Computed values

* ZnO (bulk) (P63mc), etch reaction ZnO(s) + 2 iPrOH(g) → Zn(OiPr)2(g) + H2O(g): HSE06-D3(BJ)//r²SCAN+rVV10 (remark: only r2SCAN+rVV10 has a lab check's verdict) overall energy of reaction per atom etched 2.06 eV
* InGaZnO4 (P2/m), Al on Ga's site next to Zn on Ga's site, Ga and Zn ordered in rows, charge 0, spin 1/2, about Cs symmetry: HSE06 integrated spin density summed over all Al sites -0.01 electrons, integrated spin density summed over all Ga sites 0.00 electrons, integrated spin density summed over all In sites 0.00 electrons, integrated spin density summed over all O sites 1.01 electrons, integrated spin density summed over all Zn sites 0.01 electrons
* GeRhSc (P-62m), r2SCAN-optimized geometry: HSE06 + Boltzmann transport with a constant relaxation time (remark: the same calculation in r2SCAN missed its lab check on Hall coefficients for a constant mean free path; the mean Hall coefficient's sign depends on the scattering that is assumed; so anisotropic that a polycrystal's value can lie far from the mean) ordinary low-field Hall coefficient R_H for B ∥ a at 295 K (negative for electrons) 3.89 ×10⁻¹⁰ m³/C, weak-field ordinary Hall constant at 295 K for a c-axis field (positive if hole-like) 23.8 ×10⁻¹⁰ m³/C, ordinary Hall effect (OHE) coefficient averaged over orientations at 295 K (weak field, negative for electrons) 10.5 ×10⁻¹⁰ m³/C
* β-Si3N4(0001) bearing 6.0 NH2 groups and 6.0 NH groups per nm², reaction N-TaCl4* + NH3 → N-TaCl3(NH2)* + HCl (co-reactant's ligand exchange; following N-H* + TaCl5 → N-TaCl4* + HCl; the grafted Ta is bonded to one N of the surface; one surface proton has also moved), in-plane supercell area 1.50 nm²: transition-state theory on RPBE//r²SCAN+rVV10 (remark: r2SCAN+rVV10 missed its lab check on barriers; the products lie above the transition state; the saddle may be that of another motion) log10 r (r in s⁻¹ per free site), from the gas phase at 1 Torr and 100 °C -7.3, log10 r (r in s⁻¹ per free site), from the gas phase at 1 Torr and 200 °C -5.4, log10 r (r in s⁻¹ per free site), from the gas phase at 1 Torr and 300 °C -4.2, log10 r (r in s⁻¹ per free site), from the gas phase at 1 Torr and 400 °C -3.3, log10 of the rate constant in s⁻¹ from the adsorbed state at 100 °C -1.2, log10 of the rate constant in s⁻¹ from the adsorbed state at 200 °C 1.5
* O-terminated TiN(111) with 1 ML O on the sites of the next N layer and H on 1/3 of the O atoms, reaction O-H* + HfCp2Cl2 → O-Hf(C5H5)2Cl* + HCl (HfCp2Cl2 = dichlorobis(cyclopentadienyl)hafnium), in-plane cell area 0.93 nm²: optB88-vdW//r²SCAN+rVV10 (remark: r2SCAN+rVV10 missed its lab check on barriers; a lower path may exist) energy barrier with respect to the adsorbed state 1.45 eV, apparent activation energy relative to the separated reactants 0.28 eV
* gas-phase reaction e + SnClBr2 → SnBr2 + Cl⁺ + 2e: PBE0-D3(BJ)//ωB97X-D3(BJ) (remark: not checked against measurements) minimum energy thermochemically required for the reaction at 0 K 14.98 eV
* unsupported 6-cation-layer HfO2 (100) slab cleaved from the centrosymmetric orthorhombic Pbcn phase, orientation referred to a 4.9 Å × 5.7 Å × 5.2 Å cell, in-plane strain ε_xx = ε_yy = -3%, uncovered faces: r²SCAN+rVV10 (remark: not checked against measurements; the film left that phase as it relaxed, and what it became depends on the search) excess stress per surface in the direction of the 5.05 Å cell edge (positive values tensile) 4.16 N/m, half the slab's total excess 2D stress perpendicular to the 5.05 Å lattice vector (tensile positive) 12.59 N/m, absolute excess shear stress per surface along the 5.05 Å lattice vector 0.00 N/m
* clean In2O3(111) surface of the bixbyite phase, reaction InCl3(DME)* + 3 H* (on O) → In vacancy holding 3 H + InCl3(DME)(g) (DME = 1,2-dimethoxyethane) at a top In atom (originally bonded to 5 O), 1.78 nm² slab cell: HSE06-D3(BJ)//r²SCAN+rVV10 (remark: not checked against measurements; a state may be metastable; the last uptake includes an O atom's return to its site) energy required for desorption of the etch product 3.13 eV